At the r2SCAN level, the (100) surface of Ca2Pd2Al in C2/c (ending in Ca over Pd) shows an outer atoms move out from slab middle (Ca) of 0.13 Å.
At the r2SCAN level, the (010) surface of Sc5SiSe5 in C2/m (ending in Sc5SiSe5 over Sc5SiSe5) shows an outer atoms move out from slab middle (Sc) of -0.16 Å and an outer atoms move out from slab middle (Si) of 0.07 Å.
At the r2SCAN level, a (11-1) slab of m-HfO2 (terminated by O over O and O) shows an outer atoms move out from slab middle (O) of 0.00 Å.
According to r²SCAN+rVV10, a (110) slab of Al2BiSb in I-42d, no. 122 (terminated by Al2BiSb over Al2BiSb) has an outer atoms move out from slab middle (Al) of -0.55 Å, an outer atoms move out from slab middle (Bi) of 0.32 Å and an outer atoms move out from slab middle (Sb) of 0.25 Å.
According to r2SCAN, a (101) slab of perovskite SrTaO2N in I4/mcm, no. 140 (terminated by half a layer of SrN over O) has an outer atoms move out from slab middle (Sr) of 0.14 Å and an outer atoms move out from slab middle (N) of -0.16 Å.
According to r²SCAN+rVV10, a (100) slab of BiSb3S6 in P2_1/m, no. 11 (terminated by Sb over 2 S, Sb and S) has an outer atoms move out from slab middle (Sb) of -0.10 Å.
According to r²SCAN+rVV10, the (0001) surface of AgScP2S6 in P-31c (ending in 3 S over P) has an outer atoms move out from slab middle (S) of 0.02 Å.
At the r2SCAN level, a (10-12) slab of Li2CeP2 in P-3m1, no. 164 (terminated by P over Li) shows an outer atoms move out from slab middle (P) of -0.08 Å.
At the r2SCAN level, a (100) slab of ordered Sr0.5Ca0.5PdSn2 in Amm2, no. 38 (terminated by half a layer of SrPd over Sn) shows an outer atoms move out from slab middle (Sr) of -0.13 Å and an outer atoms move out from slab middle (Pd) of -0.77 Å.
According to r2SCAN, a (011) slab of LaCuTeS in P2_1/c, no. 14 (terminated by Te over La) has an outer atoms move out from slab middle (Te) of 0.08 Å.
According to r2SCAN, a (010) slab of Mn2CoIn in Imm2, no. 44 (terminated by Mn2CoIn over Mn2CoIn) has an outer atoms move out from slab middle (In) of 0.30 Å and an outer atoms move out from slab middle (Co) of -0.39 Å.
According to r2SCAN, the (010) surface of ZnWO4 in P2/c (ending in 2 O over Zn) has an outer atoms move out from slab middle (O) of 0.02 Å.
According to r2SCAN, a (101) slab of ScRhSi in Pnma, no. 62 (terminated by Sc2Si over Rh) has an outer atoms move out from slab middle (Sc) of -0.09 Å and an outer atoms move out from slab middle (Si) of -0.06 Å.
At the r2SCAN level, the (101) surface of La2Al3Ge4 in Cmce (ending in La over Ge) shows an outer atoms move out from slab middle (La) of -0.21 Å.
According to r2SCAN, a (100) slab of Gd2US5 in Pnma, no. 62 (terminated by half a layer of S over U) has an outer atoms move out from slab middle (S) of -0.18 Å.
At the r2SCAN level, a (100) slab of TaFeCoGa in F-43m, no. 216 (terminated by half a layer of FeCo over TaGa) shows an outer atoms move out from slab middle (Co) of -0.15 Å and an outer atoms move out from slab middle (Fe) of 0.01 Å.